HSE predicts that Fe on Mg's site in MgO in Fm-3m (remark: this method missed its lab check on levels) has a ZPL position for electron capture by a center of charge +1 of 3.58 eV, a relaxation energy E_rel (electron capture, initial charge +1) of 1.24 eV, a mean phonon energy ħω for electron capture at q = +1 of 77 meV, a lower-bound Huang-Rhys factor for capture of an electron by the defect with charge +1 of 16.0, a classical barrier for nonradiative electron capture in the +1 charge state of 1.11 eV and a peak emission energy Eem for electron capture at charge +1 (if radiative) of 2.34 eV. HSE gives a substitutional K impurity at the W site (K_W) in 2H-WS2 (remark: not converged with the cell's size; a lower state may be missing) a ZPL energy for hole capture by the -2 charge state of 0.80 eV, a lattice reorganization energy λ (h⁺ capture, initial q = -2) of 0.06 eV, a PL band maximum ħω_max for radiative capture of a VBM hole in charge state -2 of 0.74 eV and an emission linewidth at 300 K for hole capture by the -2 charge state of 0.14 eV. DD-RSH-CAM gives a substitutional Ag impurity at the C site (Ag_C) in 3C-SiC in F-43m, No. 216 a ZPL energy for hole capture by the +2 charge state of 1.29 eV, a lattice reorganization energy λ (h⁺ capture, initial q = +2) of 0.36 eV, an average phonon energy ⟨ħω⟩ for hole trapping at a defect of charge +2 of 65 meV, a classical barrier for nonradiative hole capture in charge state +2 of 0.61 eV, a PL band maximum ħω_max for radiative capture of a VBM hole in charge state +2 of 0.93 eV and an emission linewidth at 300 K for hole capture by the +2 charge state of 0.39 eV. HSE predicts that the Ta interstitial (Ta_i) in cubic BP (remark: a lower state may be missing; this method missed its lab check on levels) has a ZPL energy for hole capture by the 0 charge state of 1.17 eV, a lattice reorganization energy λ (h⁺ capture, initial q = 0) of 0.08 eV, a PL band maximum ħω_max for radiative capture of a VBM hole in charge state 0 of 1.08 eV and an emission linewidth at 300 K for hole capture by the 0 charge state of 0.16 eV. HSE predicts that In on Mg's site in MgAl2O4 spinel in Fd-3m (remark: this method missed its lab check on levels) has a ZPL energy for hole capture by the 0 charge state of 5.86 eV, a lattice reorganization energy λ (h⁺ capture, initial q = 0) of 1.15 eV, an average phonon energy ⟨ħω⟩ for hole trapping at a defect of charge 0 of 90 meV, a lower bound on the Huang–Rhys factor S for hole capture in charge state 0 of 12.8, a classical barrier for nonradiative hole capture in charge state 0 of 4.83 eV and a PL band maximum ħω_max for radiative capture of a VBM hole in charge state 0 of 4.71 eV. r2SCAN+rVV10 with HSE06 band edges gives a substitutional Co impurity at the Ge site (Co_Ge) in rhombohedral GeTe (remark: this method missed its lab check on levels) a ZPL energy for hole capture by the -3 charge state of 0.48 eV, a lattice reorganization energy λ (h⁺ capture, initial q = -3) of 0.16 eV and an emission linewidth at 300 K for hole capture by the -3 charge state of 0.22 eV. r2SCAN with HSE06 band edges + a polaron self-interaction correction predicts that a substitutional Mg impurity at the Al site (Mg_Al) in yttrium aluminum garnet (Y3Al5O12) (at the 16a Wyckoff position with 6 O nearest neighbours, average distance 1.92 Å) (remark: a charge may not be stable; this method missed its lab check on levels) has a ZPL position for electron capture by a center of charge 0 of 5.09 eV, a relaxation energy E_rel (electron capture, initial charge 0) of 1.16 eV, a mean phonon energy ħω for electron capture at q = 0 of 63 meV, a lower-bound Huang-Rhys factor for capture of an electron by the defect with charge 0 of 18.4, a classical barrier for nonradiative electron capture in the 0 charge state of 3.33 eV and an emission FWHM at 300 K for electron capture in charge state 0 of 0.69 eV. HSE predicts that Sb on S's site in wurtzite CdS in P63mc (remark: not checked against measurements) has a ZPL position for electron capture by a center of charge 0 of 0.95 eV, a relaxation energy E_rel (electron capture, initial charge 0) of 0.46 eV, a mean phonon energy ħω for electron capture at q = 0 of 22 meV, a lower-bound Huang-Rhys factor for capture of an electron by the defect with charge 0 of 20.7, a classical barrier for nonradiative electron capture in the 0 charge state of 0.13 eV and a peak emission energy Eem for electron capture at charge 0 (if radiative) of 0.49 eV. HSE gives the Fe interstitial (Fe_i) in wurtzite GaN (remark: a lower state may be missing; this method missed its lab check on levels) a ZPL energy for hole capture by the +1 charge state of 1.78 eV, a lattice reorganization energy λ (h⁺ capture, initial q = +1) of 0.61 eV, an average phonon energy ⟨ħω⟩ for hole trapping at a defect of charge +1 of 70 meV, a lower bound on the Huang–Rhys factor S for hole capture in charge state +1 of 8.6, a classical barrier for nonradiative hole capture in charge state +1 of 0.57 eV and a PL band maximum ħω_max for radiative capture of a VBM hole in charge state +1 of 1.18 eV. r2SCAN with HSE06 band edges gives the F interstitial (F_i) in Si2ON2 in Cmc2_1, No. 36 (remark: a lower state may be missing) a ZPL position for electron capture by a center of charge 0 of 5.35 eV, a relaxation energy E_rel (electron capture, initial charge 0) of 2.14 eV and an emission FWHM at 300 K for electron capture in charge state 0 of 0.97 eV. HSE gives a substitutional Pt impurity at the Ge site (Pt_Ge) in zinc-blende Ge0.5Si0.5 in F-43m, No. 216 a ZPL energy for hole capture by the -1 charge state of 0.65 eV. HSE predicts that the Ru interstitial (Ru_i) in c-BAs (remark: a lower state may be missing; this method missed its lab check on levels) has a ZPL position for electron capture by a center of charge +1 of 1.40 eV, a relaxation energy E_rel (electron capture, initial charge +1) of 0.28 eV, a mean phonon energy ħω for electron capture at q = +1 of 32 meV, a lower-bound Huang-Rhys factor for capture of an electron by the defect with charge +1 of 8.9, a classical barrier for nonradiative electron capture in the +1 charge state of 1.09 eV and a peak emission energy Eem for electron capture at charge +1 (if radiative) of 1.11 eV. DD-RSH-CAM gives Ta on Al's site in InAl7N8 in Cm (an ordered alloy, on the 4b site with 4 N neighbours at a mean 1.90 Å) a ZPL energy for hole capture by the +1 charge state of 3.63 eV, a lattice reorganization energy λ (h⁺ capture, initial q = +1) of 0.89 eV, an average phonon energy ⟨ħω⟩ for hole trapping at a defect of charge +1 of 79 meV, a lower bound on the Huang–Rhys factor S for hole capture in charge state +1 of 11.4, a classical barrier for nonradiative hole capture in charge state +1 of 2.10 eV and a PL band maximum ħω_max for radiative capture of a VBM hole in charge state +1 of 2.74 eV. r2SCAN with HSE06 band edges predicts that the Au interstitial (Au_i) in anatase (TiO2) (remark: a lower state may be missing) has a ZPL energy for hole capture by the +1 charge state of 2.26 eV, a lattice reorganization energy λ (h⁺ capture, initial q = +1) of 1.07 eV, an average phonon energy ⟨ħω⟩ for hole trapping at a defect of charge +1 of 51 meV, a lower bound on the Huang–Rhys factor S for hole capture in charge state +1 of 21.0, a classical barrier for nonradiative hole capture in charge state +1 of 0.33 eV and an emission linewidth at 300 K for hole capture by the +1 charge state of 0.63 eV. DD-RSH-CAM predicts that the W interstitial (W_i) in ferroelectric LiTaO3 (remark: a lower state may be missing; an unsure finite-size correction; the guest may have taken a host atom's site; this method missed its lab check on levels) has a ZPL energy for hole capture by the +5 charge state of 3.75 eV, a lattice reorganization energy λ (h⁺ capture, initial q = +5) of 1.39 eV, an average phonon energy ⟨ħω⟩ for hole trapping at a defect of charge +5 of 78 meV, a lower bound on the Huang–Rhys factor S for hole capture in charge state +5 of 17.7, a classical barrier for nonradiative hole capture in charge state +5 of 1.01 eV and a PL band maximum ħω_max for radiative capture of a VBM hole in charge state +5 of 2.36 eV. DD-RSH-CAM gives the Si interstitial (Si_i) in cubic diamond (C) (remark: a lower state may be missing; not converged with the cell's size; this method missed its lab check on levels) a ZPL energy for hole capture by the -1 charge state of 3.11 eV, a lattice reorganization energy λ (h⁺ capture, initial q = -1) of 0.20 eV, an average phonon energy ⟨ħω⟩ for hole trapping at a defect of charge -1 of 135 meV, a lower bound on the Huang–Rhys factor S for hole capture in charge state -1 of 1.5, a classical barrier for nonradiative hole capture in charge state -1 of 10.45 eV and a PL band maximum ħω_max for radiative capture of a VBM hole in charge state -1 of 2.91 eV. r2SCAN with HSE06 band edges predicts that the Al interstitial (Al_i) in tetragonal PbTiO3 in P4mm, No. 99 (remark: a lower state may be missing) has a ZPL energy for hole capture by the +2 charge state of 2.76 eV, a lattice reorganization energy λ (h⁺ capture, initial q = +2) of 0.93 eV, an average phonon energy ⟨ħω⟩ for hole trapping at a defect of charge +2 of 76 meV, a lower bound on the Huang–Rhys factor S for hole capture in charge state +2 of 12.3, a classical barrier for nonradiative hole capture in charge state +2 of 0.89 eV and an emission linewidth at 300 K for hole capture by the +2 charge state of 0.66 eV. r2SCAN with HSE06 band edges + a polaron self-interaction correction predicts that a substitutional Cl impurity at the O site (Cl_O) in B-Ta2O5 (4e Wyckoff site, 2 Ta neighbours, mean distance 1.91 Å) (remark: this method missed its lab check on levels) has a ZPL energy for hole capture by the 0 charge state of 4.33 eV, a lattice reorganization energy λ (h⁺ capture, initial q = 0) of 0.61 eV, an average phonon energy ⟨ħω⟩ for hole trapping at a defect of charge 0 of 77 meV, a lower bound on the Huang–Rhys factor S for hole capture in charge state 0 of 8.0, a classical barrier for nonradiative hole capture in charge state 0 of 5.64 eV and an emission linewidth at 300 K for hole capture by the 0 charge state of 0.54 eV. DD-RSH-CAM gives the P interstitial (P_i) in 2H-WSe2 (remark: a lower state may be missing; this method missed its lab check on levels) a ZPL position for electron capture by a center of charge 0 of 1.10 eV, a relaxation energy E_rel (electron capture, initial charge 0) of 0.08 eV, a peak emission energy Eem for electron capture at charge 0 (if radiative) of 1.03 eV and an emission FWHM at 300 K for electron capture in charge state 0 of 0.15 eV. r2SCAN with HSE06 band edges predicts that the B interstitial (B_i) in hexagonal La2O3 in P-3m1, No. 164 (remark: a lower state may be missing) has a ZPL energy for hole capture by the -1 charge state of 3.91 eV, a lattice reorganization energy λ (h⁺ capture, initial q = -1) of 0.97 eV, an average phonon energy ⟨ħω⟩ for hole trapping at a defect of charge -1 of 76 meV, a classical barrier for nonradiative hole capture in charge state -1 of 2.23 eV and an emission linewidth at 300 K for hole capture by the -1 charge state of 0.67 eV. r2SCAN with HSE06 band edges predicts that a substitutional Co impurity at the Y site (Co_Y) in YAl3N4 in Cm, No. 8 (alloy with ordered site occupancies) (remark: this method missed its lab check on levels) has a ZPL energy for hole capture by the -1 charge state of 2.33 eV, a lattice reorganization energy λ (h⁺ capture, initial q = -1) of 0.50 eV, an average phonon energy ⟨ħω⟩ for hole trapping at a defect of charge -1 of 80 meV, a lower bound on the Huang–Rhys factor S for hole capture in charge state -1 of 6.2, a classical barrier for nonradiative hole capture in charge state -1 of 1.69 eV and an emission linewidth at 300 K for hole capture by the -1 charge state of 0.49 eV. r2SCAN with HSE06 band edges gives a substitutional Sb impurity at the C site (Sb_C) in B4C in Cm, No. 8 (at the 2a Wyckoff position with 6 B nearest neighbours, average distance 1.74 Å) (remark: this method missed its lab check on levels) a ZPL energy for hole capture by the -1 charge state of 2.64 eV, a lattice reorganization energy λ (h⁺ capture, initial q = -1) of 0.46 eV, an average phonon energy ⟨ħω⟩ for hole trapping at a defect of charge -1 of 84 meV, a lower bound on the Huang–Rhys factor S for hole capture in charge state -1 of 5.5, a classical barrier for nonradiative hole capture in charge state -1 of 2.56 eV and an emission linewidth at 300 K for hole capture by the -1 charge state of 0.48 eV. HSE gives a substitutional Pb impurity at the Mo site (Pb_Mo) in 2H-MoS2 in P6_3/mmc, No. 194 a ZPL energy for hole capture by the -2 charge state of 0.98 eV, a lattice reorganization energy λ (h⁺ capture, initial q = -2) of 0.04 eV, a PL band maximum ħω_max for radiative capture of a VBM hole in charge state -2 of 0.93 eV and an emission linewidth at 300 K for hole capture by the -2 charge state of 0.11 eV. HSE gives interstitial Si in zinc-blende GaSb in F-43m (remark: an unsure finite-size correction; a lower state may be missing; a charge may not be stable; this method missed its lab check on levels) a ZPL energy for hole capture by the +1 charge state of 0.59 eV, a lattice reorganization energy λ (h⁺ capture, initial q = +1) of 0.26 eV, an average phonon energy ⟨ħω⟩ for hole trapping at a defect of charge +1 of 19 meV, a lower bound on the Huang–Rhys factor S for hole capture in charge state +1 of 14.0, a classical barrier for nonradiative hole capture in charge state +1 of 0.10 eV and a PL band maximum ħω_max for radiative capture of a VBM hole in charge state +1 of 0.33 eV. r2SCAN with HSE06 band edges gives the C interstitial (C_i) in beta-Ga2O3 in C2/m, No. 12 (remark: a lower state may be missing) a ZPL energy for hole capture by the 0 charge state of 2.86 eV, a lattice reorganization energy λ (h⁺ capture, initial q = 0) of 1.10 eV, an average phonon energy ⟨ħω⟩ for hole trapping at a defect of charge 0 of 92 meV, a lower bound on the Huang–Rhys factor S for hole capture in charge state 0 of 11.9, a classical barrier for nonradiative hole capture in charge state 0 of 0.71 eV and an emission linewidth at 300 K for hole capture by the 0 charge state of 0.77 eV. DD-RSH-CAM gives the C interstitial (C_i) in diamond cubic Si in Fd-3m, No. 227 (remark: a lower state may be missing; this method missed its lab check on levels) a ZPL position for electron capture by a center of charge +1 of 0.71 eV, a relaxation energy E_rel (electron capture, initial charge +1) of 0.15 eV, a mean phonon energy ħω for electron capture at q = +1 of 53 meV, a lower-bound Huang-Rhys factor for capture of an electron by the defect with charge +1 of 2.9, a classical barrier for nonradiative electron capture in the +1 charge state of 0.51 eV and a peak emission energy Eem for electron capture at charge +1 (if radiative) of 0.56 eV. r2SCAN with HSE06 band edges gives a substitutional W impurity at the Ti site (W_Ti) in ordered PbZr0.5Ti0.5O3 in R3m, No. 160 (remark: a charge may not be stable) a ZPL energy for hole capture by the +1 charge state of 2.97 eV, a lattice reorganization energy λ (h⁺ capture, initial q = +1) of 0.75 eV, an average phonon energy ⟨ħω⟩ for hole trapping at a defect of charge +1 of 88 meV, a lower bound on the Huang–Rhys factor S for hole capture in charge state +1 of 8.5, a classical barrier for nonradiative hole capture in charge state +1 of 1.64 eV and an emission linewidth at 300 K for hole capture by the +1 charge state of 0.63 eV. r2SCAN with HSE06 band edges + a polaron self-interaction correction predicts that the C interstitial (C_i) in B-Nb2O5 (remark: a lower state may be missing) has a ZPL energy for hole capture by the +3 charge state of 3.22 eV, a lattice reorganization energy λ (h⁺ capture, initial q = +3) of 0.84 eV, an average phonon energy ⟨ħω⟩ for hole trapping at a defect of charge +3 of 87 meV, a lower bound on the Huang–Rhys factor S for hole capture in charge state +3 of 9.6, a classical barrier for nonradiative hole capture in charge state +3 of 1.69 eV and an emission linewidth at 300 K for hole capture by the +3 charge state of 0.66 eV. r2SCAN with HSE06 band edges predicts that a substitutional P impurity at the O site (P_O) in HfSiO4 in I4_1/amd, No. 141 (remark: this method missed its lab check on levels) has a ZPL energy for hole capture by the -1 charge state of 4.08 eV, a lattice reorganization energy λ (h⁺ capture, initial q = -1) of 0.91 eV, an average phonon energy ⟨ħω⟩ for hole trapping at a defect of charge -1 of 70 meV, a classical barrier for nonradiative hole capture in charge state -1 of 2.76 eV and an emission linewidth at 300 K for hole capture by the -1 charge state of 0.64 eV. HSE gives Ti on Hf's site in HfZrO4 in P21 (an ordered alloy) (remark: this method missed its lab check on levels) a ZPL energy for hole capture by the -1 charge state of 3.72 eV, a lattice reorganization energy λ (h⁺ capture, initial q = -1) of 1.03 eV, an average phonon energy ⟨ħω⟩ for hole trapping at a defect of charge -1 of 70 meV, a lower bound on the Huang–Rhys factor S for hole capture in charge state -1 of 14.8, a classical barrier for nonradiative hole capture in charge state -1 of 1.74 eV and a PL band maximum ħω_max for radiative capture of a VBM hole in charge state -1 of 2.68 eV. r2SCAN with HSE06 band edges gives a substitutional C impurity at the F site (C_F) in rhombohedral AlF3 a ZPL position for electron capture by a center of charge +1 of 5.79 eV, a relaxation energy E_rel (electron capture, initial charge +1) of 2.64 eV, a mean phonon energy ħω for electron capture at q = +1 of 70 meV, a lower-bound Huang-Rhys factor for capture of an electron by the defect with charge +1 of 37.9, a classical barrier for nonradiative electron capture in the +1 charge state of 0.94 eV and an emission FWHM at 300 K for electron capture in charge state +1 of 1.08 eV. r2SCAN with HSE06 band edges predicts that a substitutional Ta impurity at the Y site (Ta_Y) in cubic Y2O3 (24d site, 6-fold O coordination, mean distance 2.28 Å) has a ZPL energy for hole capture by the 0 charge state of 4.62 eV, a lattice reorganization energy λ (h⁺ capture, initial q = 0) of 1.45 eV, an average phonon energy ⟨ħω⟩ for hole trapping at a defect of charge 0 of 43 meV, a classical barrier for nonradiative hole capture in charge state 0 of 1.72 eV and an emission linewidth at 300 K for hole capture by the 0 charge state of 0.71 eV.